DFT results

An N atom (bonded to 2 Si at 1.67 to 1.73 Å and 1 Al at 1.85 Å; bonded to the added Al; 2.9 Å into the amorphous Si3N4 from the interface) at a Si dangling bond (backed by three N) with Al in place of the Si (charge -3; spin moment 1 μB; 2.1 Å into the amorphous Si3N4 from the interface) in a stack of SiO$_{2}$/Si$_{3}$N$_{4}$ stack was studied in PBEsol ΔSCF on HSE06 geometries (remark: atoms' shifts narrowly missed their lab check; one small model of the interface), where its ΔE$_{init}$(N 1s) relative to the mean binding energy inside defect-free a-Si$_{3}$N$_{4}$ equals -2.67 eV and its N 1s CLS, screening part (ref. mean line inside defect-free a-Si$_{3}$N$_{4}$) equals 0.01 eV. A surface N atom (bonded to 3 Ga, and to F of the adsorbate; 0.1 Å below the adsorbate-free surface's top heavy atom) beside reacted SF6 (split into F3S (on N), F (on N) and 2 × F (on Ga)) on pristine GaN(10$\bar{1}$0) (coverage 1.01 per nm²) was studied in r2SCAN ΔSCF on r2SCAN+rVV10 geometries (remark: its lab check passed, but had no case like this; other products may be lower), where its N 1s core-level shift excluding final-state screening, relative to the same line of the substrate equals 1.97 eV. An N atom (bonded to 2 C and Hf; one of 2 alike) of intact adsorbed Hf(NEtMe)4 on pristine aluminum (111) substrate (coverage 0.69 per nm²) was studied in r2SCAN ΔSCF on r2SCAN+rVV10 geometries (remark: not checked against measurements), where its initial-state part of the N 1s shift (relative to N bonded to 2 C and Hf in gaseous Hf(NEtMe)4, after adding the adsorbate-free surface's work function) equals 1.54 eV.